{"compound": "KCuTe", "space_group": "P-6m2", "method": "r2SCAN meta-GGA", "net magnetization [Bohr magnetons per atom]": 0.0}
{"compound": "HgMnO₃", "space_group": "Pnma", "method": "r2SCAN+U", "volume per atom [Å³/atom]": 11}
{"compound": "LiTiCl3", "space_group": "R3c", "method": "r2SCAN+U+rVV10", "current spin polarization along the optimal direction [%]": 0.0, "maximal altermagnetic spin-splitting energy [eV]": 0.00, "average AM spin splitting [eV]": 0.000, "altermagnetic (AM) stabilisation energy ΔE = min(E_non-AM) − min(EAM) [meV per magnetic atom]": -11.0}
{"compound": "Cs₂TlF₅", "space_group": "Cmcm", "method": "r2SCAN meta-GGA", "ΔHf [eV per atom]": -2.5}
{"compound": "cubic K2SnBr6", "space_group": "Fm-3m", "method": "vdW-DF-cx", "net magnetization [Bohr magnetons per atom]": 0.0}
{"compound": "InF₃", "space_group": "R3̄c", "system": "ISPIN = 1", "method": "r2SCAN+rVV10", "crystallographic density Dx [g cm⁻³]": 5.11, "E_coh per atom [eV per atom]": 4.16, "measured": "InF3 (R-3c): cohesive energy 4.31 eV per atom (heats of formation); InF3 (hexagonal, R-3c): density 4.39 g/cm³ (298 K)"}
{"compound": "Zr₂CuIn₈", "space_group": "P4/mmm", "system": "ISPIN = 1", "method": "r2SCAN meta-GGA", "shear modulus [GPa]": 30, "Young's modulus [GPa]": 80}
{"compound": "KTlI₂", "space_group": "I4/mmm", "method": "HSE06 hybrid DFT", "computed minimum direct band gap [eV]": 3.75}